gaseous PdF(acac)⁺, doublet, cation of: (acetylacetonato)fluoropalladium; B2GP-PLYP-D3(BJ)//ωB97X-D3(BJ); E_elec(S = 3/2) − E_elec(S = 1/2) 0.52 eV
amorphous In-Ga-Zn-O (In:Ga:Zn = 5:1:6), In atom (bonded to 6 O; 3.31 Å from the defect) at an O vacancy (charge +2; the missing O was bonded to 3 In; nearest metals In at 2.1 Å, In at 2.3 Å, In at 2.4 Å, In at 3.0 Å and In at 3.2 Å); DFT-r2SCAN (remark: such values missed their lab check, which had only other elements; a learned potential made the glass); C_Q(¹¹⁵In) 171 MHz; quadrupolar asymmetry parameter ηQ 0.35
anatase TiO2:S (1 S_O per 16 f.u.), stress-free, space group P1; DFT-PBEsol (remark: not checked against measurements; functionals give different space groups); frequency of the lowest optical mode at Γ in the 48-atom cell without LO-TO splitting 62 cm⁻¹; highest optical phonon frequency at q = 0 (48-atom cell, no non-analytical correction) 801 cm⁻¹
amorphous GaZnO_x (Ga/Zn = 2/1), O atom (bonded to 1 Ga and 2 Zn at 1.79 to 2.00 Å), defect-free, quenched sample 3; HSE06 on r2SCAN geometries (remark: such values missed their lab check; a learned potential made the glass; the sign means little, as η is near 1); C_Q(¹⁷O) -4.68 MHz
Si(001) with an overlayer of Si4O5N2, Si atom (bonded to 1 H at 1.51 Å, 1 O at 1.66 Å and 2 Si at 2.32 to 2.35 Å; bonded to the added H; 1.1 Å into the Si from the interface) at a regular Si-Si bond with added 2 H (charge +2; 0.6 Å into the Si from the interface) in a stack; DFT-HSE06 (remark: one small model of the interface); ground-state intrinsic atomic orbital (IAO) charge on the silicon atom 0.67 e
protolytic elimination of CH3CHCH2 from Co(CH2CHCH2)(CO)3 + HI to form CoI(CO)3 in the gas phase; CCSD(T)//ωB97X-D3(BJ) (remark: the same calculation in ωB97M-V missed its lab check on transition metals' reaction enthalpies; a large T1 diagnostic); enthalpy change from reactants to products at 298 K -27.7 kJ/mol
Y adatom on Al(111); r2SCAN+rVV10; distance to the closest Al atom at the transition state for the easiest surface hop 2.81 Å; hTS of the easiest hop (zero at the clean surface's outermost atom) 2.19 Å; absolute Hirshfeld spin moment of the adatom at the saddle point of the easiest hop 0.00 μ_B
γ-InSe (R3m) with Ge on 6.25% of the In sites (1.1×10²¹ cm⁻³), bulk layered crystal, periodic array of neutral dopants, site beside 3 Se and 1 In (in its layer's upper half, along z), at the undoped r2SCAN+rVV10 lattice, a competing form, moved to the site beside 3 Se and 1 In (in its layer's lower half, along z), site symmetry 3m; r2SCAN+rVV10 (remark: not checked against measurements); energy referenced to the most stable defect geometry with local symmetry 3m 0.01 eV; mean bond distance between the germanium atom and its first neighbours 2.616 Å; minimum nearest-neighbour distance of Ge 2.546 Å; longest bond length around Ge 2.826 Å; displacement Δr of Ge relative to the host lattice site 0.16 Å
polar orthorhombic (Pca21) HfO2 with Y on 6.25% of the cation sites and Mo on 3.12% of the cation sites, stress-free, one quasi-random Hf29Y2MoO64 cell; r2SCAN+rVV10; average effective coordination number of O 3.3; mean bond length of oxygen atoms 2.125 Å
Ta(110) surface, no adsorbates or surface termination groups, reaction O2 → O* + O* (dissociative adsorption), 1.23 nm² cell; r2SCAN+rVV10 (remark: not checked against measurements); overall reaction energy, from the separated reactants to the product -10.84 eV
corundum (Al2O3), Na interstitial defect (Na_i), charge +1; PBEsol (partly with r2SCAN force constants) + T-matrix (remark: not checked against measurements; the defect's scattering is probably a little low; a charged defect's resonance can depend on the cell's size); minimum resonant phonon-scattering frequency, sharp or broad, from the phase shifts δ(ω) 7.2 THz
amorphous GaZnO_x (Ga/Zn = 1/1), Ga atom (bonded to 4 O; 3.52 Å from the defect) at interstitial H (charge -1; as a hydroxyl; nearest metals Ga at 2.4 Å, Ga at 2.6 Å, Zn at 2.7 Å, Ga at 2.8 Å and Ga at 2.8 Å); DFT-r2SCAN (remark: not checked against measurements; a learned potential made the glass; metals trap two of the electrons; without the cell's charged background, about 0.2 eV higher per unit of positive charge; with the core hole its sign may differ); initial-state chemical shift of the Ga 1s binding energy from its mean in the defect-free film -0.12 eV; ΔEB(Ga 1s, initial state) with respect to the same site in the defect-free cell 0.04 eV
amorphous InGaZnO4 with 6.9 OH/nm², band of the C-N stretch of NH bonded to C and Si (mixed with the rock of CH3 bonded to C; Si-N stretch of NH bonded to C and Si; one mode per cell) at the reacting site before the step O-SiH2(NHtBu)* + H2O → O-SiH2(OH)* + tBuNH2 (earlier: SiH2(NHtBu)2 binds at O-H and loses NHtBu as tBuNH2), 1.2 nm² cell; rev-vdW-DF2 (remark: such values missed their lab check in r2SCAN+rVV10; one small patch, and a learned potential made the glass); harmonic normal-mode frequency 977 cm⁻¹
AlTi (space group P4/mmm), L10 structure, in uniaxial strain normal to (001), lateral lattice held; DFT-r2SCAN (remark: run without spin, though a magnetic state lies lower at the highest stress; past the first instability in r2SCAN); true stress σ at a tensile strain of 42% 28.3 GPa
intralayer Nb interstitial in free-standing monolayer 2H-WS2; rev-vdW-DF2 (remark: the same atoms are lower as another defect; not checked against measurements); neutral defect formation energy referenced to bcc Nb 5.04 eV
second intermediate in Ga–Sb bond cleavage of Ga(OH)2(H2O)-SbH2 (GaSb cluster model) by HBr in water, 3 further explicit waters, etchant at 1 mol/L, its parts already together, a path on which the metal first binds the new group; at this point: with the bond whole and a new group other than water on the metal; ωB97M-V/SMD//B3LYP-D4; Wiberg bond order between the central Ga and the leaving Sb 0.72; IAO charge on the central Ga atom 0.92 e; IAO atomic charge on the departing Sb atom 0.69 e; bond order (Wiberg) of the new Ga–Br linkage 0.88
6-layer WSe2 with AbA CaC AbA CaC AbA BcB stacking, sites lettered from the bottom, anions in capitals; DFT (LDA) (remark: not checked against measurements; the LDA lacks long-range dispersion); binding energy per pair of adjacent layers 12.43 meV/Å^2
bare bixbyite In2O3(111), band of the antisymmetric In-O stretch of O bonded to Hf and three In (mixed with the In-O stretch of O bonded to Hf and two In; one mode per cell) at the reacting site after the step HfCl4 → HfCl3* + Cl*, 1.8 nm² cell; r2SCAN+rVV10 (remark: the product may have lower forms); mean length of the bonds involved in the stretch 2.201 Å; longitudinal interatomic force constant (Cartesian IFC) of the bond 4.6 eV/Å²
(101)-oriented alpha-cristobalite SiO2 with 4.9 Q3 Si-OH surface sites per nm², band of the antisymmetric C-H stretch of CH3 bonded to Si (6 modes per cell) at the reacting site before the step O-SiMe3* + Al2Me6 → O-Al2Me5* + SiMe4 (earlier: SiMe3(NMe2) binds at O-H and loses NMe2 as HNMe2), 1.6 nm² cell; rev-vdW-DF2; mean length of the bonds involved in the stretch 1.103 Å
rutile SnO2 (space group P42/mnm), interstitial Ni, charge +2, 2 unpaired electrons, no free-carrier scattering, 1e20 defects/cm³; HSE06 (partly with r2SCAN force constants) + T-matrix and Boltzmann transport (remark: the same calculation in r2SCAN missed its lab check on dopants that give free carriers; the defect's scattering is probably a little low; leaves out scattering by the defect's spin or reorientation); phonon thermal conductivity normal to the c-axis at 300 K 28.0 W/m·K; κph(300 K) along c 43.6 W/m·K
(0001) face of beta-Si3N4 carrying 6.0 NH2 sites and 6.0 NH sites per nm², band of the antisymmetric Si-N stretch of NH bonded to two Si (one mode per cell) at the reacting site after the step N-H* + SiH3(NiPr2) → N-SiH3* + HNiPr2, 1.5 nm² cell; DFT-PBEsol (remark: the product may have lower forms); mean length of the bonds involved in the stretch 1.721 Å
amorphous In-Ga-Zn-O (In:Ga:Zn = 5:1:3), 96 O atoms, defect-free, quenched sample 6; HSE06 on r2SCAN geometries (remark: such values missed their lab check; a learned potential made the glass); mean absolute C_Q(¹⁷O) (all sites) 3.23 MHz; mean absolute ¹⁷O quadrupolar coupling constant C_Q over the 26 sites coordinated by 3 metal atoms 4.77 MHz; mean absolute ¹⁷O quadrupolar coupling constant C_Q over the 67 sites coordinated by 4 metal atoms 2.66 MHz; mean absolute ¹⁷O quadrupolar coupling constant C_Q over the 3 sites coordinated by 5 metal atoms 2.63 MHz
atomic Cl adsorbed on Co/Si-terminated CoSi(100) precovered with 1.3 iPr-amd per nm², 1.56 nm² cell, iPr-amd: N,N'-diisopropylacetamidinate; RPBE//rev-vdW-DF2 (remark: the same calculation in rev-vdW-DF2 missed its lab check on clean surfaces; the clean surface's cell may differ in width); ΔΔE_ads vs. clean surface (positive = weaker binding) 0.07 eV
dissociation of adsorbed CHNH into HCN* and H* on Al-terminated Ni2Al3(10-11); r2SCAN+rVV10//rev-vdW-DF2 (remark: not checked against measurements); energy of reaction with all species adsorbed separately 0.25 eV